Calculated properties

At the r2SCAN+rVV10 level, Rb2TlBr5 (I4mm, No. 107) shows a normalized first moment of the occupied Br 4p projected density of states about the VBM of -1.45 eV.
At the r2SCAN+rVV10 level, Rb2Ag2HfTe4 (C222, No. 21) shows a normalized first moment of the occupied Te 5s projected density of states about the VBM of -10.71 eV, a Te 5p PDOS per atom integrated over occupied states of 4.7 and a normalized first moment of the occupied Te 5p projected density of states about the VBM of -2.14 eV.
According to r2SCAN+U, Rb3Ag2NpBr9 (P-3m1, No. 164) has a normalized first moment of the occupied Np 5f projected density of states about the VBM of -2.23 eV, a Br 4p PDOS per atom integrated over occupied states of 5.5 and a normalized first moment of the occupied Br 4p projected density of states about the VBM of -2.57 eV.
At the r2SCAN+rVV10 level, Tl2CuI3 (Pnnm) shows a normalized first moment of the occupied I 5p projected density of states about the VBM of -2.34 eV.
According to r2SCAN+rVV10, In(SeH)Se (Pc, No. 7) has a normalized first moment of the occupied Se 4p projected density of states about the VBM of -2.61 eV.
At the r2SCAN+rVV10 level, KYMnS3 (Cmcm, No. 63) shows a normalized first moment of the occupied S 3p projected density of states about the VBM of -2.35 eV.
According to r2SCAN+rVV10, Rb2KAlP2 (Ibam, No. 72) has a normalized first moment of the occupied P 3p projected density of states about the VBM of -1.44 eV.
According to r2SCAN+rVV10, Ba2CeCdSe5 (Cmc21, No. 36) has a normalized first moment of the occupied Cd 4d projected density of states about the VBM of -7.73 eV, a Se 4p PDOS per atom integrated over occupied states of 5.0 and a normalized first moment of the occupied Se 4p projected density of states about the VBM of -1.47 eV.
At the r2SCAN+U+rVV10 level, CsIn2CrCl6 (Pmn21) shows a normalized first moment of the occupied Cr 3d projected density of states about the VBM of -3.47 eV, a Cl 3p PDOS per atom integrated over occupied states of 5.5 and a normalized first moment of the occupied Cl 3p projected density of states about the VBM of -3.36 eV.
At the r2SCAN+rVV10 level, KCeTe2 (R-3m) shows a normalized first moment of the occupied Te 5s projected density of states about the VBM of -10.44 eV, a Te 5p PDOS per atom integrated over occupied states of 4.8 and a normalized first moment of the occupied Te 5p projected density of states about the VBM of -2.03 eV.
According to r2SCAN+rVV10, Li2Sr2UTe5 (C2/m, No. 12) has a normalized first moment of the occupied Te 5p projected density of states about the VBM of -2.09 eV.
According to r2SCAN+U, CsLiUCl5 (C2/c, No. 15) has a normalized first moment of the occupied Cl 3p projected density of states about the VBM of -3.99 eV.
At the r2SCAN+rVV10 level, Pb4Te3I2 (C2/m, No. 12) shows a normalized first moment of the occupied Te 5p projected density of states about the VBM of -1.87 eV, an I 5p PDOS per atom integrated over occupied states of 5.3 and a normalized first moment of the occupied I 5p projected density of states about the VBM of -2.39 eV.
According to r2SCAN+U, KCdNpBr6 (P-31c, No. 163) has a normalized first moment of the occupied Np 5f projected density of states about the VBM of -0.33 eV, a Br 4p PDOS per atom integrated over occupied states of 5.5 and a normalized first moment of the occupied Br 4p projected density of states about the VBM of -2.37 eV.
According to r2SCAN+rVV10, Ag2TeSeS2 (Cc, No. 9) has a normalized first moment of the occupied Se 4p projected density of states about the VBM of -2.71 eV, a S 3p PDOS per atom integrated over occupied states of 4.7 and a normalized first moment of the occupied S 3p projected density of states about the VBM of -3.23 eV.
According to r2SCAN+U+rVV10, CsPbCrCl6 (P312) has a normalized first moment of the occupied Cr 3d projected density of states about the VBM of -2.29 eV, a Cl 3p PDOS per atom integrated over occupied states of 5.5 and a normalized first moment of the occupied Cl 3p projected density of states about the VBM of -1.92 eV.